Calculated properties

- Ru-Ni-Al compound RuNiAl₃ (No. 107): PET-OMat-S (machine-learned potential) (remark: without LO-TO splitting) top zone-centre optical mode 418 cm⁻¹
- silver tantalum niobium oxide (Ag₂TaNbO₆) (No. 146): PBE+U m_e* 0.85 mₑ
- GeSi₉ (No. 160): PET-OMAD-S (machine-learned potential) elastic stiffness c44 44.31 GPa, ν_VRH 0.258, H_V (empirical estimate) 7.466 GPa, speed of sound (longitudinal, polycrystalline) 7.539 km s⁻¹, S-wave velocity of the polycrystalline material 4.306 km s⁻¹, elastic Debye temperature θ_D 522.5 K
- Sc2InAl2N5 (Imm2), Imm2 order with 68% unlike pairs: r²SCAN energy difference ΔE with respect to the Imm2 arrangement having 37% dissimilar-atom pairs 41.53 meV per atom